{"compound": "Pt3NaB", "space_group": "No. 191", "system": "Pd on the Pt site (PdPt), 1 of 18 replaced", "method": "DFT-PBEsol", "substitution energy [eV]": 0.16}
{"compound": "Co2Fe (001)", "space_group": "No. 139", "system": "5.3 Å thick layer", "method": "DFT-PBEsol", "mean distance to the nearest neighbour [Å]": 2.462, "distance between the film's outermost nuclei [Å]": 3.491, "shortest distance between two atoms [Å]": 2.462}
{"compound": "TaVC2 (10-10)", "space_group": "No. 166", "system": "5.3 Å thick layer", "method": "DFT-PBEsol", "work function [eV]": 4.33}
{"compound": "Ti2Hf", "space_group": "No. 164", "system": "neutral Ti on the Hf site (TiHf), 24-atom supercell", "method": "DFT-PBEsol", "mean outward shift of the defect site's first shell of neighbours [Å]": -0.021, "largest shift of a host atom [Å]": 0.043}